formula  symmetry  system  functional  remark  result
Rb5NaO2Te  #123  -  mBEEF  -  theoretical band gap 0.87 eV
TiRhCu  C2/c  +1.5% biaxial strain in the (010) plane  DFT (r2SCAN)  without LO-TO splitting  ω_max(Γ) 271 cm^-1
lithium thioantimonate (Li3SbS4)  #215  under biaxial strain of -0.5% in the (001) plane  PBEsol+D3(BJ)  -  theoretical band gap 1.19 eV
Hf2WAl3  #166  -  hybrid DFT (HSE06)  -  average volume per atom 17.5 Å³ per atom
rhombohedral potassium niobium oxide  -  under biaxial strain of +2% in the (11-20) plane  HSE12s  -  theoretical minimum direct band gap 4.935 eV
InGaPSb  #156  -  SevenNet-l3i5 (machine-learned potential)  -  average volume per atom 28.1 Å³ per atom
LiPbNO  #160  -  DFT-PBEsol  -  c44 19.15 GPa; ν (Hill average) 0.313; longitudinal sound velocity vl (polycrystalline) 3.948 km s⁻¹; isotropic aggregate VS 2.061 km s⁻¹; Debye temperature derived from elastic moduli 281.4 K
Ga2SbS4  #87  under biaxial strain of +2.4% in the (001) plane  hybrid DFT (HSE06)  doubtful: a missing or small moment may come from starting with too little spin, or none  mean density of states in a window of roughly ±0.2 eV centred on EF 0.694 states/eV per atom